Calculated properties

1. bare (10-10) face of AlN, surface Al atom (bonded to 3 N, and to F of the adsorbate; 0.1 Å below the adsorbate-free surface's top heavy atom) beside intact adsorbed octafluorocyclobutane, surface coverage 1.08 nm⁻²: PBEsol ΔSCF on r2SCAN+rVV10 geometries (remark: its lab check passed, but had no case like this) Al 2p3/2 BE shift from the substrate signal 0.85 eV